r²SCAN+rVV10 run on Pnnm FeAs2 (001)/I4_1/a CaWO4 (101) interface finished: work of separation per unit area = 0.78 J m⁻², shortest film–substrate distance = 1.98 Å, dipole potential step across the interface = 1.29 eV
r²SCAN+rVV10 run on P42/mbc PdSe(100) on Pnma SrY2O4(100) finished: work of separation per unit area = 1.30 J m⁻², shortest film–substrate distance = 2.11 Å, dipole potential step across the interface = 2.09 eV
DFT (r2SCAN) run on ScGe on AlN(10-10) finished: γ_int = 1.48 J m⁻²
r²SCAN+rVV10 run on Cmcm ZrSi (010)/I4/mmm Ba2ZnN2 (001) interface (remark: this method failed a lab check: work of separation) finished: work of separation per unit area = 0.86 J m⁻²
r²SCAN+rVV10 with HSE06 band edges run on R-3c Ti2O3 (01-12)/Pmc2_1 AlInN2 (010) [wurtzite (10-10)] Schottky contact (remark: this method failed a lab check: a barrier's change between two metals on one substrate) finished: n-type Schottky barrier = 0.12 eV, p-type Schottky barrier = 2.40 eV
hybrid DFT (HSE06) run on I-42d AgInTe2 (110)/F-43m InSb (110) (remark: not checked against measurements) finished: valence-band edge of AgInTe2 above that of InSb = -0.42 eV, conduction-band edge of AgInTe2 above that of InSb = 0.29 eV
r²SCAN+rVV10 run on Fm-3m LaMg3(111) on Fm-3m Na2O(111) (remark: this method failed a lab check: work of separation) finished: work of separation per unit area = 1.08 J m⁻²
hybrid DFT (HSE06) run on interface between PtSi(110) and Si(111) (remark: an idealized interface; the same calculation in r2SCAN failed its lab check) finished: n-type Schottky barrier height = 0.56 eV, p-type SBH = 0.59 eV